First-principles data

At the PBE level, WTi2VO8 (C2/m) (+1% biaxial strain in the (010) plane) shows a lattice constant a of 9.491 Å, a b lattice parameter of 5.893 Å, a unit-cell parameter c of 4.745 Å, a density ρ of 5.738 g cm⁻³, a mean nearest-neighbor separation of 1.962 Å and a min. O–1NN distance of 1.941 Å. At the PW91 level, hexagonal TaB2 (remark: without LO-TO splitting) shows a top zone-centre optical mode of 813 cm⁻¹.